Computed values

| crystal | space group | case | theory | remark | result | lab value |
|---|---|---|---|---|---|---|
| CuPt2Ti | P4/mmm, #123 | (110) slab, thickness t = 9.1 Å | EAM (force field) | - | surface energy 1.71 J/m² | - |
| Zn3Pd2Ti | P4mm, #99 | - | DFT (PBEsol) | - | lattice constant a 3.171 Å; lattice constant c 8.502 Å | - |
| Ag7Pd5 | C2/m, #12 | - | EAM (force field) | - | shear modulus (Hill average) 37.77 GPa; Young's modulus (Hill average) 103.2 GPa; Poisson's ratio (Hill average) 0.366; longitudinal speed of sound in a polycrystal 4.005 km/s; transverse speed of sound in a polycrystal 1.840 km/s; elastic Debye temperature 245.2 K | - |
| CoLi17O18 | Cm, #8 | dopants on nearby sites | MACE-MPA-0 (machine-learned potential) | doubtful: the cells may differ in a second way, such as a distortion that only some of them made, so their differences needn't come from the stated change | interaction energy of the pair (negative for attraction) -2.004 eV | - |
| ordered Al0.25Ga0.75P0.5As0.5 | P-1, #2 | - | DFT (PBEsol) | - | energy of formation -0.22 eV per atom | - |
| Pd2Au3CuSn6 | C2/m | (110) surface, 4.1 Å film | vdW-DF-C09 | - | work function 4.15 eV | - |
| Mg4YPt2 | P42/mnm | neutral B interstitial, 28-atom cell | r2SCAN+SOC | - | density of states within about 0.4 eV of the Fermi level 0.464 states/eV per atom | - |
| ordered K0.5Na0.5SrBr3 | R3, #146 | - | PET-OMAD-S (machine-learned potential) | - | bulk modulus 18 GPa | - |
| In2Ga2PAs3 | Pm | neutral P-on-In antisite (site 2 of 4), 32-atom cell, from the pure elements | PET-OMat-S (machine-learned potential) | - | defect formation energy 1.80 eV | - |
| Y2Fe2CSi2 | C2/m | - | DFT (PBEsol) | - | density of states within about 0.4 eV of the Fermi level 0.483 states/eV per atom | - |
| Co8Nb2TaTi | P-4m2, #115 | - | DFT (PBEsol) | - | lattice constant a 4.683 Å; lattice constant c 6.624 Å | - |
| LaVO3 | Pnma | (100) surface, 5.5 Å film | HSE06 hybrid DFT | not the ground state; doubtful | electron affinity 2.14 eV | - |
| Ti7CN6 | C2/m, #12 | neutral Ti-site vacancy (site 1 of 4), 42 atoms per supercell | HISS | - | density of states within about 0.4 eV of the Fermi level 0.258 states/eV per atom | - |
| Ba3SiO5 | I4/mcm, #140 | Fe-for-Si substitution, 1 of 4 replaced | mBEEF | doubtful | theoretical widest gap near the Fermi level 1.559 eV | - |
| Ni3Si | I4/mmm, #139 | (100) slab, thickness t = 5.2 Å | HSE06 hybrid DFT | - | work function 4.80 eV | - |
| AuSe6Br2 | P-1, #2 | neutral Se-on-Br antisite, 27-atom host supercell, chemical potentials taken from the elemental phases | rVV10 | - | defect formation energy 0.96 eV | - |
| WCoYNaO6 | P2_1, #4 | neutral Y-site vacancy, 40 atoms per supercell | r2SCAN+rVV10 | - | net spin moment of the cell 15 μB; largest spin moment on one atom 2.979 μB | - |
| MoNb4CN4 | P3m1, #156 | Hf-for-Nb substitution (site 2 of 4), 1 of 16 replaced | DFT (PBEsol) | - | substitution energy -0.25 eV | - |
| stannite HgCu2GeS4 | - | Ti-for-Hg substitution, 1 of 5 replaced | DFT (PBEsol) | - | theoretical gap between filled and empty levels 0.091 eV | - |
| Ti2CSb | R-3m, #166 | N-for-C substitution, 1 of 7 replaced | LDA+SOC | - | density of states within about 0.4 eV of the Fermi level 0.826 states/eV per atom | - |
| NiTaGe | Pnma, #62 | (001) slab, thickness t = 14.2 Å | r2SCAN+rVV10 | - | density of states within about 0.2 eV of the Fermi level 0.710 states/eV per atom | - |
| IrScY | P31m, #157 | - | DFT (PBEsol) | - | density of states within about 0.4 eV of the Fermi level 1.020 states/eV per atom | - |
| In2Ga3Al3N8 | R3m | Cd substituting for Al (site 1 of 3), 16.7% Cd | PBEsol+D3(BJ) | doubtful: the moment doesn't fit the electron count, so bands are partly filled on this k-mesh | theoretical widest gap near the Fermi level 0.596 eV; theoretical gap between filled and empty levels 0.000 eV | - |
| GaCuZr | Imm2, #44 | neutral Cu-on-Ga antisite, 24 atoms per supercell | SOGGA | - | density of states within about 0.4 eV of the Fermi level 0.723 states/eV per atom | - |
| CdCaBaAs2 | Cmc2_1, #36 | (010) slab, thickness t = 8.8 Å | r2SCAN+D3(BJ)-ATM | - | electron affinity 1.68 eV | - |
| SnPdSe3 | - | Bi-for-Se substitution (next to 3 Pd) in a sheet, 1 of 12 replaced | DFT (PBEsol) | doubtful: the average over energy may be far from the value at the Fermi level itself, and can even change the other way | density of states within about 0.4 eV of the Fermi level 0.333 states/eV per atom | - |
| AlPt7 | Fm-3m, #225 | - | HSE06 hybrid DFT | - | density of states within about 0.4 eV of the Fermi level 0.762 states/eV per atom | - |
| Cu3CaSi2Ge2O12 | C2/m, #12 | - | r2SCAN meta-GGA | doubtful | hole mass (harmonic mean over directions) 4.831 m_e | - |
| VRu4Ge3 | I4/mmm | (100) surface, 6.3 Å film | HSE06 hybrid DFT | - | density of states within about 0.2 eV of the Fermi level 0.363 states/eV per atom; largest spin moment on one atom 1.374 μB | - |
| RuMg2H6 | Fm-3m, #225 | - | DSH | - | theoretical widest gap near the Fermi level 5.528 eV; theoretical gap between filled and empty levels 5.528 eV | - |
| CaRhAl5 | P4/mmm | La substituting for Ca, 1 in 4 | HSE06 hybrid DFT | - | density of states within about 0.4 eV of the Fermi level 0.264 states/eV per atom | - |
| Ta2O5 | Cmmm, #65 | - | DD-r2SCANH | - | theoretical widest gap near the Fermi level 4.085 eV; theoretical gap between filled and empty levels 4.085 eV | Ta2O5 (phase not stated): band gap = 4.0 eV (approximate) |